Calculated properties

[HSE06] dangling bond on an N atom bonded to two Si, near Si3N4/polar-Al0.25Ga0.75N interfaces, 2.7 Å into the amorphous Si3N4 from interface 1, the metal face, (0001), of Al0.25Ga0.75N against Si3N4, total charge +1, reaction: among the atoms of N-H + H on an anion, a step that breaks Al-H, N-H and N-H and forms H-H and N-H (remark: one path at one site in one model; a more direct path may be much lower; not checked against measurements): E_saddle w.r.t. isolated dangling bond (q = 0) + H2(g) + hole at the Al0.25Ga0.75N VB edge = -1.91 eV